Calculated properties

CdAl4Sb4S (space group R3m)
functional: HSE06 with spin-orbit coupling where it matters, at 300 K
HSE06 density-of-states hole mass m_dh: 0.42 m0

AlInCu2S4 (space group I-4)
functional: HSE06 with spin-orbit coupling where it matters, at 300 K
HSE06 density-of-states hole mass m_dh: 2.29 m0

CdMgGe2P4 (space group I-4)
functional: HSE06 with spin-orbit coupling where it matters, at 300 K
HSE06 density-of-states hole mass m_dh: 0.48 m0